Computed values

Within DFT-PBEsol, ordered CdSn0.5Ge0.5P2 (I-4, #82) (+3.6% biaxial strain parallel to (100)) is found to have a theoretical energy band gap of 0.25 eV.